Simulation summary

Task: estimate the SevenNet-l3i5 (machine-learned potential) result for hexagonal intermetallic Ti5In in No. 189 ((0001)-plane biaxial strain: -0.5%).
Answer: volume 18.1 Å³ per atom

Task: estimate the GW (G₀W₀@HSE06) result for rhombohedral TeSO6 in No. 148.
Answer: calculated smallest direct gap 3.903 eV

Q: What does LAK give for GaSb (gallium(III) antimonide) ((111)-plane biaxial strain: +2.4%)?
A: The volume is 31.9 Å³ per atom.

Q: What does PET-OMAD-S (machine-learned potential) give for tetragonal CuAuCdSiTe4 in No. 82?
A: The transverse speed of sound in a polycrystal is 1.607 km/s and the elastic Debye temperature is 175.5 K.

Q: What does DFT-HSE06 give for monoclinic Li2InBiTe4 (lithium indium bismuth telluride) in No. 10 (remark: doubtful: the gap is so narrow that the bands may be inverted)?
A: The mean electron mass is 0.32 electron masses.

Task: estimate the DFT-PBEsol result for rhombohedral La2PtSe (lanthanum platinum selenide) in No. 166.
Answer: energy of formation -1.48 eV per atom

Q: What does r²SCAN-L give for CrB-type niobium monoboride in No. 63?
A: The density of states within about 0.2 eV of the Fermi level is 0.245 states/eV per atom and the mean Fermi velocity is 5.756 10⁵ m/s.

Q: What does DFT-r2SCAN give for rhombohedral Cs2RbInF6 (cesium rubidium indium fluoride) in No. 148?
A: The calculated smallest direct gap is 6.608 eV.

Q: What does rev-vdW-DF2 give for AlGeSe in R-3m?
A: The calculated band gap is 0.57 eV.

Task: estimate the DFT-PBEsol result for tetragonal ZrTaSi (zirconium tantalum silicide) in No. 139 (remark: without LO-TO splitting).
Answer: top optical phonon 355 cm⁻¹

Task: estimate the PET-OMat-S (machine-learned potential) result for orthorhombic intermetallic VWCuPt in No. 47.
Answer: lowest optical phonon at the zone centre (negative if imaginary) 110.7 cm⁻¹

Q: What does HISS give for TaV2SiC4 in P3m1 (-2% biaxial strain in the (10-10) plane)?
A: The calculated band gap is 0.00 eV.

Task: estimate the DFT-r2SCAN result for rhombohedral AlRhF6 (aluminum rhodium fluoride) in No. 148 (remark: doubtful).
Answer: hole mass (harmonic mean over directions) 6.221 m_e

Q: What does optPBE-vdW give for cubic intermetallic MnRh2Ga in No. 225?
A: The energy of formation is -0.49 eV per atom.

Q: What does HSE03 give for monoclinic YWO4 (yttrium tungsten oxide) in No. 15 (remark: doubtful: a missing or small moment may come from starting with too little spin, or none)?
A: The density of states within about 0.4 eV of the Fermi level is 0.240 states/eV per atom.

Task: estimate the DFT-r2SCAN result for trigonal HgZn7S6Te2 in No. 156 ((0001)-plane biaxial strain: +2%).
Answer: volume 23.1 Å³ per atom